Task: estimate the r2SCAN result for HfZrN2 (P4/mmm) (under +1% of biaxial strain in the (001) plane).
Answer: electronic density of states near the Fermi level (within about 0.4 eV) 0.298 states/eV per atom

Task: estimate the PBEsol result for a neutral vacancy on the Sn sublattice (V_Sn) in trigonal GeSi₂C₂Sn (P3m1) (24-atom simulation cell).
Answer: electronic density of states near the Fermi level (within about 0.4 eV) 0.239 states/eV per atom

Task: estimate the PBE result for monoclinic PdAuSn₈ (C2).
Answer: electronic density of states near the Fermi level (within about 0.4 eV) 0.399 states/eV per atom

Task: estimate the LAK result for trigonal PtSSe (P3̄m1).
Answer: electronic density of states near the Fermi level (within about 0.4 eV) 0.111 states/eV per atom

Q: What does r2SCAN give for a neutral vacancy on the In sublattice (V_In) (4-fold site) in cubic In₃Te₄ (Fd3̄m) (28-atom simulation cell) (remark: doubtful)?
A: The electronic density of states near the Fermi level (within about 0.4 eV) is 0.138 states/eV per atom.

Task: estimate the PBE result for Ti₂InN MAX phase.
Answer: electronic density of states near the Fermi level (within about 0.4 eV) 0.510 states/eV per atom

Task: estimate the PBE result for Na6HgSb (P-6m2).
Answer: electronic density of states near the Fermi level (within about 0.4 eV) 0.368 states/eV per atom

Q: What does PBEsol give for a neutral Ge interstitial in Pd2Ni2GeSi3 (Pm) (32-atom cell)?
A: The electronic density of states near the Fermi level (within about 0.4 eV) is 0.338 states/eV per atom.

Task: estimate the PBE result for Hg substituting for Ga in LiAg2Ga (Fm-3m) (1 in 8).
Answer: electronic density of states near the Fermi level (within about 0.4 eV) 0.269 states/eV per atom

Task: estimate the PBEsol result for monoclinic Rh₃Co₄Ru₅ (C2).
Answer: electronic density of states near the Fermi level (within about 0.4 eV) 1.185 states/eV per atom, electron spin polarization in an energy window around EF -2.77 %, maximum local spin moment 1.142 μ_B and E_mix (ref. RhCo₃ and RhRu₃, both P6̄m2) 40.85 meV per atom

Q: What does PBEsol give for a neutral vacancy on the Si sublattice (V_Si) (site 4 of 5) in orthorhombic W₄GeSi₇ (Amm2) (36-atom simulation cell)?
A: The electronic density of states near the Fermi level (within about 0.4 eV) is 0.298 states/eV per atom.

Task: estimate the PBEsol result for monoclinic Pd₃PtGe₂Si₂ (Pm).
Answer: electronic density of states near the Fermi level (within about 0.4 eV) 0.262 states/eV per atom and E_mix (ref. Pt₂GeSi and Pd₂GeSi, both Pmc21) -11.58 meV per atom